Compound, Symmetry, System, Method, Remark, Result
third intermediate in the aqueous cleavage of the Si-N bond of SiH(NH2)2-NHSiH3 (a cluster model of hydrogen-rich nitride or polysilazane) by acid hydrolysis with H3O⁺, -, "3 further explicit waters, etchant at 1 mol/L, associative path; at this point: adduct", B3LYP-D4/C-PCM, -, Si-N distance (bond to the leaving group) 1.746 Å; Si-O distance (new bond) 1.650 Å; angle between the new bond and the bond to the leaving group 120 degrees
Al in place of one Si atom in the top plane of the Si-terminated MnP-type RhSi(011) surface, -, axes chosen so that b < a < c, RPBE on rescaled rev-vdW-DF2 geometries, the same calculation in rev-vdW-DF2 missed its lab check on pure metals, "substitution energy (Al taken from solid Al, Si returned to solid Si) 0.11 eV; segregation energy (from the like site 4.2 Å deep, negative if this site is favored) -0.13 eV"
reaction ScCl* → Sc* + Cl* on Al/Sc-terminated Al3Sc(111) precovered with 12.1 N per nm², -, cell cross-section 1.16 nm^2, harmonic transition-state theory on optB88-vdW//rev-vdW-DF2, "the same calculation in rev-vdW-DF2 missed its lab check on clean surfaces' barriers; the surface itself rearranges; the layer has a lower arrangement that the search missed; the barrier may be too high, as the path starts above the reactants' lowest state; the layer rearranges into a higher form than its reference, and a lower one may exist; may include a further rebuilding of the surface", log10 of the forward rate constant in s⁻¹ (200 °C) -2.0; log10 of the forward rate constant in s⁻¹ (300 °C) 0.5; log10 of the forward rate constant in s⁻¹ (400 °C) 2.3
dissociation of adsorbed CH3C(CH2)CH3 into adsorbed CH3C(CH2)CH2 and H on Cu(111), -, -, harmonic transition-state theory on rev-vdW-DF2, this method missed its lab check on barriers, "log10 of the forward rate constant in s⁻¹ (200 °C) 2.3; log10 of the forward rate constant in s⁻¹ (300 °C) 4.1; log10 of the forward rate constant in s⁻¹ (400 °C) 5.3; log10 of the backward rate constant in s⁻¹ (300 °C, per site at unit coverages) 8.0; log10 of the reaction probability per collision from the gas (300 °C) -7.6"
a-InGaZnO4, -, "O atom (neighbours Ga at 1.91 Å (which has 5 O), Zn at 2.01 Å (5 O), In at 2.08 Å (4 O); 2.61 Å from the defect) at an O vacancy (charge 0; the missing O was bonded to 2 In, 1 Ga and 1 Zn; nearest metals In at 1.8 Å, Zn at 1.9 Å, Ga at 2.2 Å, In at 2.7 Å and Zn at 3.2 Å), 1 eV smearing, energy calibration from the experimental ZnO peak position", r2SCAN with half a core hole, not checked against measurements; a learned potential made the glass, peak cross-section of the O K-edge absorption (1st of 3 peaks) 1.08 Mb; peak cross-section of the O K-edge absorption (2nd of 3 peaks) 0.78 Mb; peak cross-section of the O K-edge absorption (3rd of 3 peaks) 0.44 Mb
3C-SiC crystal (F-43m) with 1.8×10²¹ bismuth atoms per cubic centimeter incorporated on 3.7% of its silicon sites, -, "neutral dopants in a periodic supercell, undoped r2SCAN lattice parameters, without SOC", r2SCAN meta-GGA, not checked against measurements, Fermi level above the conduction band edge (undoped host with as many electrons in jellium) 0.712 eV
cubic Si, No. 227, "Si primary knock-on atom (PKA), PKA coordinated by 4 Si, 144-atom supercell, 0 K, recoil direction [0.84 -0.49 -1], 15° from the direction to a bonded neighbor, impact parameter 0.6 Å with the Si atom 2.3 Å ahead, single trajectory, PKA energy 14.3 eV", r2SCAN molecular dynamics, -, distance of the struck atom from its site (at 36.8 fs) 1.29 Å; distance of the struck atom from its site (at 56.94 fs) 1.47 Å; distance of the struck atom from its site (at 84.88 fs) 1.56 Å
amorphous Al2O3 film surface with an areal OH density of 7.2/nm², -, "reaction Ru(chd)(CO)3 → Ru(chd)(CO)2* + CO (Ru(chd)(CO)3 = tricarbonyl(1,3-cyclohexadiene)ruthenium), simulation cell cross-section 1.11 nm²", r2SCAN+rVV10, this method missed its lab check on barriers; one patch of a glass that a learned potential made; other bonds change too; the slab has a lower form, activation barrier (from the adsorbed state) 1.49 eV; transition-state energy (relative to the separated reactants) 0.55 eV